First-principles data

Crystal  Space group  System  Theory  Electron work function [eV]
UAl₂Ge  P4/mmm  (113) face  DFT-r2SCAN  3.3